DFT results

Task: estimate the TASK result for InGa2P2Sb (space group Imm2, orthorhombic).
Answer: hole effective mass mh* harmonically averaged over directions 0.178 mₑ

Q: What does LDA give for RbTlSe (space group R3m, rhombohedral)?
A: The hole effective mass mh* harmonically averaged over directions is 0.743 mₑ, the arithmetic mean of the Voigt and Reuss shear moduli is 8.70 GPa, the E_Hill is 22.88 GPa, the elastic stiffness coefficient c11 is 27.72 GPa and the elastic stiffness coefficient c12 is 13.94 GPa.